DFT results

neutral S atom interacting with a neutral Y atom in vacuum, lowest-energy state found, with respect to the isolated atoms; scalar-relativistic PBE0 (remark: not checked against measurements); interaction energy (0.2 Å apart): 11385.0 eV; interaction energy (0.25 Å apart): 6970.6 eV; interaction energy (0.3 Å apart): 4548.8 eV; interaction energy (0.35 Å apart): 3145.1 eV; interaction energy (0.4 Å apart): 2271.9 eV; interaction energy (0.45 Å apart): 1651.5 eV
neutral Br atom interacting with a neutral Mo atom in vacuum, lowest-energy state found, with respect to the isolated atoms; scalar-relativistic MP2 (remark: not checked against measurements); interaction energy (0.45 Å apart): 3127.7 eV; interaction energy (0.5 Å apart): 2246.6 eV; interaction energy (0.6 Å apart): 1200.6 eV; interaction energy (0.7 Å apart): 701.4 eV; interaction energy (0.8 Å apart): 437.0 eV; interaction energy (0.9 Å apart): 280.3 eV
neutral P atom interacting with a neutral Ru atom in vacuum, lowest-energy state found, with respect to the isolated atoms; scalar-relativistic ωB97M-V (remark: not checked against measurements); interaction energy (0.2 Å apart): 11792.9 eV; interaction energy (0.25 Å apart): 7223.6 eV; interaction energy (0.3 Å apart): 4751.0 eV; interaction energy (0.35 Å apart): 3310.3 eV; interaction energy (0.4 Å apart): 2348.5 eV; interaction energy (0.45 Å apart): 1674.8 eV
neutral Ca atom interacting with a neutral Ti atom in vacuum, lowest-energy state found, with respect to the isolated atoms; scalar-relativistic r2SCAN (remark: not checked against measurements); interaction energy (0.2 Å apart): 8466.3 eV; interaction energy (0.25 Å apart): 5364.5 eV; interaction energy (0.3 Å apart): 3524.1 eV; interaction energy (0.35 Å apart): 2404.1 eV; interaction energy (0.4 Å apart): 1683.9 eV; interaction energy (0.45 Å apart): 1214.3 eV
neutral Fe atom interacting with a neutral Ga atom in vacuum, lowest-energy state found, with respect to the isolated atoms; scalar-relativistic CCSD(T) (remark: not checked against measurements; less sure, as one determinant describes the pair poorly); interaction energy (1.6 Å apart): 5.920 eV
neutral Au atom interacting with a neutral Pb atom in vacuum, lowest-energy state found, with respect to the isolated atoms; scalar-relativistic LDA (remark: not checked against measurements); interaction energy (0.45 Å apart): 8349.2 eV; interaction energy (0.5 Å apart): 5821.6 eV; interaction energy (0.6 Å apart): 3077.5 eV; interaction energy (0.7 Å apart): 1747.4 eV; interaction energy (0.8 Å apart): 1032.5 eV; interaction energy (0.9 Å apart): 631.2 eV
neutral Se atom interacting with a neutral Nb atom in vacuum, lowest-energy state found, with respect to the isolated atoms; scalar-relativistic MP2 (remark: not checked against measurements); interaction energy (0.4 Å apart): 4098.5 eV; interaction energy (0.45 Å apart): 2964.9 eV; interaction energy (0.5 Å apart): 2176.4 eV; interaction energy (0.6 Å apart): 1149.9 eV; interaction energy (0.7 Å apart): 658.5 eV; interaction energy (0.8 Å apart): 404.3 eV
an isolated pair of neutral C and Nb atoms, lowest electronic state found, relative to the separate atoms; scalar-relativistic r2SCAN (remark: not checked against measurements); interaction energy (0.125 Å apart): 11345.6 eV; interaction energy (0.15 Å apart): 8191.0 eV; interaction energy (0.2 Å apart): 4793.8 eV; interaction energy (0.25 Å apart): 3102.2 eV; interaction energy (0.3 Å apart): 2065.5 eV; interaction energy (0.35 Å apart): 1410.5 eV
an isolated pair of neutral N and Zn atoms, lowest electronic state found, relative to the separate atoms; scalar-relativistic MP2 (remark: not checked against measurements; less sure, as one determinant describes the pair poorly); interaction energy (1.5 Å apart): 2.448 eV; interaction energy (1.6 Å apart): 1.259 eV
an isolated pair of neutral Pd and Pb atoms, lowest electronic state found, relative to the separate atoms; scalar-relativistic CCSD(T) (remark: not checked against measurements; lacks spin-orbit coupling, which matters here); interaction energy (1.2 Å apart): 134.9 eV; interaction energy (1.3 Å apart): 87.64 eV; interaction energy (1.4 Å apart): 56.33 eV; interaction energy (1.5 Å apart): 35.59 eV; interaction energy (1.6 Å apart): 21.74 eV; interaction energy (1.8 Å apart): 6.664 eV
neutral Tc atom interacting with a neutral Hf atom in vacuum, lowest-energy state found, with respect to the isolated atoms; scalar-relativistic MP2 (remark: not checked against measurements; lacks spin-orbit coupling, which matters here); interaction energy (1.1 Å apart): 118.4 eV; interaction energy (1.2 Å apart): 68.18 eV; interaction energy (1.3 Å apart): 37.41 eV
neutral Y atom interacting with a neutral Pb atom in vacuum, lowest-energy state found, with respect to the isolated atoms; scalar-relativistic ωB97M-V (remark: not checked against measurements; lacks spin-orbit coupling, which matters here); interaction energy (1.8 Å apart): 12.51 eV; interaction energy (2 Å apart): 5.047 eV; interaction energy (2.2 Å apart): 1.515 eV; interaction energy (2.4 Å apart): -0.193 eV; interaction energy (2.6 Å apart): -1.173 eV
neutral Lu atom interacting with a neutral Tl atom in vacuum, lowest-energy state found, with respect to the isolated atoms; scalar-relativistic PBE0 (remark: not checked against measurements; lacks spin-orbit coupling, which matters here); interaction energy (2 Å apart): 5.048 eV; interaction energy (2.2 Å apart): 1.471 eV; interaction energy (2.4 Å apart): -0.300 eV; interaction energy (2.6 Å apart): -1.111 eV
neutral P atom interacting with a neutral Lu atom in vacuum, lowest-energy state found, with respect to the isolated atoms; scalar-relativistic CCSD(T) (remark: not checked against measurements); interaction energy (0.45 Å apart): 2088.9 eV; interaction energy (0.5 Å apart): 1506.5 eV; interaction energy (0.6 Å apart): 818.7 eV; interaction energy (0.7 Å apart): 480.5 eV; interaction energy (0.8 Å apart): 298.4 eV; interaction energy (0.9 Å apart): 189.7 eV
neutral Te atom interacting with a neutral Pt atom in vacuum, lowest-energy state found, with respect to the isolated atoms; scalar-relativistic r2SCAN (remark: not checked against measurements); interaction energy (0.9 Å apart): 515.0 eV; interaction energy (1 Å apart): 325.7 eV; interaction energy (1.1 Å apart): 208.7 eV
neutral Ne atom interacting with a neutral Cl atom in vacuum, lowest-energy state found, with respect to the isolated atoms; scalar-relativistic Hartree-Fock (remark: not checked against measurements); interaction energy (0.9 Å apart): 57.66 eV; interaction energy (1 Å apart): 37.67 eV; interaction energy (1.1 Å apart): 25.86 eV; interaction energy (1.2 Å apart): 18.50 eV; interaction energy (1.3 Å apart): 13.50 eV; interaction energy (1.4 Å apart): 9.830 eV